First-principles data

monoclinic zirconium(IV) oxide in P21/c, complex of substitutional Hf on the Zr site and substitutional Cl on the O site, charge 0, spin 1/2, on the O site with 3 Zr at a mean 2.09 Å, about C1 symmetry, nucleus: Zr with 7 O at 2.06 to 2.29 Å, 5.58 Å from the atom with the most spin / DD-PBE0 on HSE06 geometries (remark: hardly checked against measurements for such a metal; much of the isotropic part may be the PAW potential's error; the isotropic part is numerically unsure by about 3 MHz; the orbital term is left out, and may be large; the isotropic part lacks core polarization) / isotropic hyperfine parameter a for zirconium-91: -5.60 MHz
hafnium zirconate (HfZrO4) in Pc, complex of substitutional Ta on the Hf site and substitutional Al on the Hf site, polar orthorhombic phase, Hf and Zr in alternate (001) planes, charge -1, spin 1/2, about C1 symmetry, nucleus: Zr with 7 O at 2.02 to 2.31 Å, 3.43 Å from the atom with the most spin / r2SCAN on HSE06 geometries (remark: hardly checked against measurements for such a metal; the isotropic part is numerically unsure by about 3 MHz; the isotropic part lacks core polarization; in a test radical the isotropic part was over 25% off the all-electron value) / isotropic hyperfine parameter a for zirconium-91: -4.99 MHz